[PET-OMAD-S (machine-learned potential)] Mg2Y3Zn in P-3m1: E_f = -0.16 eV atom⁻¹